Calculated properties

compound & functional & auxiliary-field QMC cohesive energy E$_{coh}$ [eV/atom] & relative correlation contribution to the cohesive energy [%] & experiment \\
\hline
paratellurite (TeO$_{2}$) & AFQMC on cohesion (with the RPA's size correction) & 3.66 & 69 & cohesive energy 3.57 eV per atom (heats of formation) \\